Calculated properties

1. Gd$_{3}$Si$_{5}$ contact on InP(110): DFT (r2SCAN) interface energy E$_{int}$ -0.06 J/m^2
2. Y$_{2}$SiO$_{5}$(10$\bar{1}$) (C2/c) covered by BaAg$_{2}$(011) (Imma): r²SCAN+rVV10 shortest distance across the interface 2.59 Å, interface dipole potential -0.97 eV
3. amorphous Sm$_{0.9}$Sc$_{0.1}$O$_{1.5}$ gate dielectric on 4H-SiC: DFT (r2SCAN) (remark: a learned potential made the glass) insulator density 6.711 g/cc, optical permittivity of the dielectric 3.983
4. F-43m TiPtGe(100) on C2/m Ga2O3(100): r²SCAN+rVV10 work of separation per unit area 0.84 J/m^2, shortest distance across the interface 2.30 Å, interface dipole potential 0.21 eV
5. interface between crystalline Ti$_{3}$Zr and amorphous Al$_{2}$O$_{3}$, with 7 interfacial O atoms per nm²: r²SCAN with HSE06 band edges (remark: a learned potential made the glass; doubtful) barrier height Φ$_{Bp}$ 5.151 eV
6. LuMg(111) (Pm$\bar{3}$m) covered by Bi(0001) (R$\bar{3}$m): r²SCAN+rVV10 work of separation per unit area 2.22 J/m^2, shortest distance across the interface 2.93 Å, contact potential difference 1.18 eV
7. Gd contact on InGaP$_{2}$(110): DFT (r2SCAN) interface energy E$_{int}$ -3.40 J/m^2
8. TiPdGe contact on β-Ga$_{2}$O$_{3}$(100): DFT (r2SCAN) interface energy E$_{int}$ -0.94 J/m^2